Computed values

an O vacancy with added F near the interface of amorphous Al2O3 on amorphous SiO2, 1.7 Å into the amorphous SiO2 from interface 1
functional: DFT-HSE06
remark: one site in one model; a metastable level; includes a wider rearrangement of the stack; this method missed its lab check
E_t − E_v (0/-1), a-Al2O3: 3.37 eV